Crystal & Case & Functional & Shortest Nb-Nb distance within the cluster [Å] & Shortest distance to a surface F atom [Å] & Net Bader charge on the cluster [e] & Net Hirshfeld spin moment on the cluster [μB] & Adhesion energy against the free cluster frozen in this shape (positive if bound) [eV] \\
\hline
Nb_6 on α-cristobalite SiO$_2$(101) with 4.9 F/nm² & lowest heaped or upright form & r²SCAN+rVV10 & 2.25 & 2.23 & 1.39 & 0.1 & 2.55 \\